Ni2RhSb3Y3(100) [I-4m2], NSP calculation by DFT-r2SCAN -> vacuum work function 3.7 eV
N6Pt19Ti13(110) [Pm-3m] by DFT-r2SCAN -> vacuum work function 4.5 eV
NNd5Se4(103) [P-1] by DFT-r2SCAN -> vacuum work function 2.5 eV
CoGa2La3(203) [P4/mmm] by DFT-r2SCAN -> vacuum work function 2.9 eV
AlLiPd2(112) [I4/mmm] by r2SCAN+rVV10 -> vacuum work function 4.2 eV
Mo2MnSi2 [P4/mbm], (221) surface by DFT-r2SCAN -> vacuum work function 4.6 eV
AgPd2Zr6(110) [I4/mmm] by DFT-r2SCAN -> vacuum work function 3.8 eV
MnNi3Sn2 [P-3m1], (10-13) surface by DFT-r2SCAN -> vacuum work function 4.5 eV
Ge2Ni6Si(20-21) [P-62m], NSP calculation by DFT-r2SCAN -> vacuum work function 4.8 eV
Ge3MnV2Zr3(001) [Pmmn] by DFT-r2SCAN -> vacuum work function 3.0 eV
Li2TaO3 [Immm], (001) surface by DFT-r2SCAN -> vacuum work function 2.3 eV
Zr5TaN6 [C2/m], (131) surface by DFT-r2SCAN -> vacuum work function 2.3 eV
nickel disilicide(311) [Fm-3m], NSP calculation by DFT-PBEsol -> vacuum work function 5.0 eV; vs experiment: NiSi2 (Fm-3m): work function 5.03 eV
Ba2PbPd(001) [P21/m] by DFT-PBEsol -> vacuum work function 1.9 eV